DFT results

bare Cu(111), C atom (bonded to O and 3 C) of intact adsorbed tBuOH, coverage 1.14 per nm²
functional: RPBE ΔSCF on r2SCAN+rVV10 geometries
remark: not checked against measurements; the hole is probably overscreened in this small cell
core-level C 1s binding-energy shift (relative to C bonded to O and 3 C in gaseous tBuOH, after adding the adsorbate-free surface's work function): -0.61 eV

Si2CN4 [Aea2], Ir on Si's site
functional: HSE06
remark: spin-orbit coupling matters here, and is left out; less sure for a partly filled d or f shell; the host's gap may be too narrow
transition level above valence band (+1/0): 1.40 eV
transition level below conduction band (+1/0): 4.38 eV
transition level above valence band (0/-1): 2.54 eV
transition level below conduction band (0/-1): 3.24 eV
transition level above valence band (-1/-2): 4.32 eV
transition level below conduction band (-1/-2): 1.47 eV

amorphous oxide of Ga and Zn in the atomic ratio 1:2, O atom (bonded to 3 Zn; 3.15 Å from the defect) at interstitial H (charge -1; as H on metal; nearest metals Zn at 1.7 Å, Zn at 1.7 Å, Zn at 2.6 Å, Ga at 2.7 Å and Zn at 2.7 Å)
functional: r2SCAN
remark: such values missed their lab check; a learned potential made the glass; usually not the lowest form at this charge
quadrupole coupling C_Q of ¹⁷O: 4.86 MHz
field-gradient asymmetry η: 0.30

amorphous mixed oxide of indium, gallium and zinc in the atomic proportions 1:1:2, O atom (bonded to 1 In, 1 Ga and 1 Zn; 3.01 Å from the defect) at an O vacancy with one H 3.1 Å away (charge -1; as H on metal; the missing O was bonded to 2 Ga and 1 Zn; the metals nearest to the vacant site are In at 1.8 Å, Zn at 2.1 Å, Ga at 2.7 Å, In at 3.0 Å and Ga at 3.1 Å)
functional: HSE06 on r2SCAN geometries
remark: such values missed their lab check; a learned potential made the glass; it may ionize in a larger cell; metals trap two of the electrons, and in HSE06 such forms are almost never as stable as charge +1
quadrupole coupling C_Q of ¹⁷O: 4.32 MHz

polar orthorhombic ZrO2(001) thin film (space group Pca2_1) with silicon-terminated WSi2(001) top and bottom electrodes shorted together, 8 cation planes thick, tetragonal WSi2 strained to fit the film, abrupt single-domain model, polarization counted from cubic fluorite, polarized from bottom to top, with one O moved from the film's outermost layer into the electrode at the top interface, one per 53 Å², neutral cell
functional: PBEsol on r2SCAN+rVV10 geometries
remark: the same calculation in r2SCAN+rVV10 missed its lab check
energy to move that O into the electrode: 3.67 eV

alpha-Al2O3 [R-3c], Os on Al's site, charge 0, spin 1/2, about C3 symmetry, nucleus: Os with 6 O at 2.02 to 2.04 Å, part of the defect and with the most spin
functional: PBEsol on HSE06 geometries
remark: transition-metal guests' couplings missed their lab check; the orbital term is left out, and may be large; the isotropic part lacks core polarization
axial ¹⁸⁹Os hyperfine coupling b (A∥ = a + 2b): 84.5 MHz

niobium trialuminide [I4/mmm], vanadium diffusion by exchange with a vacancy, replacing aluminum, with an aluminum-site vacancy as its partner
functional: RPBE on r2SCAN geometries
remark: not checked against measurements
solute-vacancy binding energy (positive if they attract): 0.32 eV

2H-molybdenum disulfide, molybdenum-site tungsten complexed with sulfur-site carbon (W_Mo–C_S), 2H polytype, at the measured lattice, charge 0, Cs symmetry, local vibrational mode: the 2nd highest of 3
functional: HSE06
harmonic wavenumber: 630 cm-1

H-covered GaN(0001), band of the Ga-H stretch of GaH bonded to three N (2 modes per cell) at the reacting site before the step H* + H* → H2(g) (at two neighbouring top atoms (Ga-H and Ga-H); with H on three top atoms in four), A_cell = 1.0 nm²
functional: rev-vdW-DF2
remark: not checked against measurements
infrared intensity (per cell, field normal to the surface): 50 km/mol

Mg on Hf's site near the interface of monoclinic HfO2(001) on amorphous SiO2, 1.2 Å into the monoclinic HfO2 from interface 2, at a site bonded to 7 O
functional: r2SCAN
remark: one site in one model; shallow levels aren't counted; a charge that is stable in HSE06 wasn't tried in r2SCAN
stable charge with the Fermi level at the VBM of monoclinic HfO2: 0.00 e
stable charge with the Fermi level at the CBM of monoclinic HfO2: -2 e

product complex of the gas-phase ligand exchange Hf(N(CH3)2)4 + AlI3 → Hf(N(CH3)2)3I + Al(N(CH3)2)I2, spin singlet
functional: ωB97M-V//ωB97X-D3(BJ)
remark: not checked against measurements
enthalpy at 298 K relative to the separated reactants: -272.8 kJ/mol

decomposition of adsorbed IrCl(CO)3 to adsorbed IrCl(CO)2 and adsorbed CO on Ir(111) with 15.5 preadsorbed Zn atoms per nm², lateral cell area: 1.03 nm²
functional: harmonic transition-state theory on optB88-vdW//rev-vdW-DF2
remark: the same calculation in rev-vdW-DF2 missed its lab check on clean surfaces' barriers; it may split as it lands; the barrier may be too high, as the path starts above the reactants' lowest state; the path may rise further; only an estimate, as no saddle converged; may be too fast, as any rise to the separated fragments isn't counted; further bonds break past the saddle
log10 of the forward rate constant in s⁻¹ (200 °C): -1.3
log10 of the forward rate constant in s⁻¹ (300 °C): 1.1
log10 of the forward rate constant in s⁻¹ (400 °C): 2.8